Simulation summary

Cu2Sb (P4/nmm), neutral Cu-on-Sb antisite, 24-atom cell by PBE+D3(BJ) -> density of states within about 0.4 eV of the Fermi level 0.335 states/eV per atom
Si$_{2}$CGe (R3m, No. 160), Al dopant on a Si site (next to 1 Ge and 3 Si), sublattice concentration 1/14 by DFT (PBEsol) -> density of states within about 0.4 eV of the Fermi level 0.193 states/eV per atom
Ti$_{3}$IrSi$_{4}$ (Pm, No. 6) by DFT-LDA -> density of states within about 0.4 eV of the Fermi level 0.551 states/eV per atom, shear modulus (Hill average) 83.03 GPa, Young's modulus (Hill average) 215.6 GPa, Poisson's ratio (Hill average) 0.298
KIn$_{2}$Ga$_{2}$ (I4/mmm, No. 139), Al dopant on a Ga site, 10% Al-doped by optB88-vdW -> density of states within about 0.4 eV of the Fermi level 0.313 states/eV per atom
Mg$_{6}$AlSn (P$\bar{6}$m2, No. 187) by DFT (PBE) -> density of states within about 0.4 eV of the Fermi level 0.412 states/eV per atom, highest zone-centre vibration of the computed cell 259.2 cm⁻¹
Mo$_{3}$Mn$_{3}$Pt$_{2}$ (P$\bar{6}$m2, No. 187), Ga dopant on a Pt site (site 1 of 2), 25% Ga-doped by DFT (PBE) -> density of states within about 0.4 eV of the Fermi level 0.859 states/eV per atom, spin polarisation near the Fermi level -4.85 %, net spin moment of the cell 4.225 μB, largest spin moment on one atom 1.718 μB
CoCuAl$_{2}$ (P4/mmm, No. 123), Cd dopant on an Al site, sublattice concentration 1/16 by DFT (PBE) (remark: doubtful: the cells may be in different spin or electronic states, so their differences needn't come from the stated change) -> density of states within about 0.4 eV of the Fermi level 0.392 states/eV per atom, spin polarisation near the Fermi level 2.22 %, net spin moment of the cell 3.584 μB, largest spin moment on one atom 0.514 μB
NbVN2 (Pmm2) by WC (remark: doubtful: the average over energy may be far from the value at the Fermi level itself, and can even change the other way) -> density of states within about 0.4 eV of the Fermi level 0.197 states/eV per atom
B1 hafnium(IV) carbide, neutral Hf vacancy defect, 32 atoms per supercell by DFT (PBE) -> density of states within about 0.4 eV of the Fermi level 0.241 states/eV per atom
VNbC$_{2}$ (P$\bar{6}$, No. 174) by DFT (PBE) -> density of states within about 0.4 eV of the Fermi level 0.519 states/eV per atom
Al$_{13}$Os$_{4}$ (P$\bar{1}$, No. 2), Cd dopant on an Al site (site 7 of 7), sublattice concentration 1/26 by DFT (PBE) -> density of states within about 0.4 eV of the Fermi level 0.295 states/eV per atom
KAu$_{4}$Sn$_{2}$ (I4/mcm, No. 140), Rb dopant on a K site, sublattice concentration 1/4 by DFT (PBE) (remark: doubtful) -> density of states within about 0.4 eV of the Fermi level 0.337 states/eV per atom
PbSi$_{4}$Ge$_{5}$ (Cm, No. 8), neutral Pb antisite on the Si site (site 4 of 4), 30 atoms per supercell by LAK -> density of states within about 0.4 eV of the Fermi level 0.099 states/eV per atom
ordered Hf$_{0.5}$Ti$_{0.5}$N (P4/mmm, No. 123), C dopant on a N site (next to 2 Hf and 4 Ti), 25% C-doped by DFT (PBEsol) -> density of states within about 0.4 eV of the Fermi level 0.347 states/eV per atom
TiMo$_{3}$N$_{4}$ (P$\bar{3}$m1, No. 164) by r2SCAN meta-GGA -> density of states within about 0.4 eV of the Fermi level 0.377 states/eV per atom
PbCd$_{2}$Sn$_{2}$S$_{5}$ (I4/mmm, No. 139) by DFT (PBE) -> density of states within about 0.4 eV of the Fermi level 0.059 states/eV per atom
copper monoxide (CuO) (P4$_{2}$/mmc, No. 131), Ag dopant on a Cu site, 25% Ag-doped by r2SCAN+rVV10 (remark: doubtful: the average over energy may be far from the value at the Fermi level itself, and can even change the other way) -> density of states within about 0.4 eV of the Fermi level 0.527 states/eV per atom
Sn$_{5}$Ge (P1, No. 1), Sb dopant on a Sn site (site 8 of 10), sublattice concentration 1/20 by PBEsol+D3(BJ) -> density of states within about 0.4 eV of the Fermi level 0.160 states/eV per atom
MgZn2-type ZrOs$_{2}$, Hf dopant on a Zr site, sublattice concentration 1/12 by r2SCAN meta-GGA -> density of states within about 0.4 eV of the Fermi level 0.851 states/eV per atom
Ti$_{3}$Co$_{3}$Ge$_{2}$Si (P3, No. 143), Al dopant on a Ge site (next to 3 Co and 6 Ti), sublattice concentration 1/6 by DFT (PBEsol) -> density of states within about 0.4 eV of the Fermi level 0.720 states/eV per atom
ZrPtSi$_{2}$ (Pmn2$_{1}$, No. 31), As dopant on a Si site (next to 4 Pt, 3 Si and 3 Zr), 12.5% As-doped by DFT-LDA -> density of states within about 0.4 eV of the Fermi level 0.357 states/eV per atom
A15 niobium-three-tin, neutral Nb vacancy defect, 32 atoms per supercell by r2SCAN meta-GGA (remark: doubtful) -> density of states within about 0.4 eV of the Fermi level 0.904 states/eV per atom
GeSi$_{3}$C$_{3}$Sn (P3m1, No. 156) by r2SCAN meta-GGA -> density of states within about 0.4 eV of the Fermi level 0.126 states/eV per atom
NbSSe (P-3m1) by optB86b-vdW (remark: doubtful) -> density of states within about 0.4 eV of the Fermi level 0.687 states/eV per atom